Nb3MnP4 (No. 38) by r2SCAN+rVV10 → magnetization M 0.0 μB/atom